First-principles data

| formula | space group | case | method | electron affinity [eV] |
|---|---|---|---|---|
| GeSi5 (010) | Imm2 | 17.4 Å film, hydrogen-capped | DFT-PBE | 3.7 |
| InGaSb2 (100) | Pmn21 | 4.4 Å film | DFT-HSE06 | 3.5 |